We ran vdW-DF-cx on CoNi₂Si₆ (Immm) and found that its DOS within ~0.2 eV of E_F is 0.147 states/eV per atom. We ran PW91 on TiW₃Si₈ (Immm) (remark: doubtful: the average over energy may be far from the value at the Fermi level itself, and can even change the other way) and found that its DOS within ~0.4 eV of E_F is 0.260 states/eV per atom.